DFT results

| compound | system | theory | remark | initial-state contribution to the Mg 2p XPS binding-energy shift from the pristine crystal, averaged over 4 atoms 2.4 Å from the defect centre [eV] | initial-state shift in Mg 2p core-electron binding energy (ΔCEBE) from its perfect-crystal value, for a single atom 3.3 Å from the defect center [eV] | initial-state contribution to the Mg 2p XPS binding-energy shift from the pristine crystal, averaged over 4 atoms 3.7 Å from the defect centre [eV] |
|---|---|---|---|---|---|---|
| MgO | Li_Mg–F_O complex, defect charge of 0 | r2SCAN | such values missed their lab check, which had only other elements | 0.31 | 0.33 | -0.09 |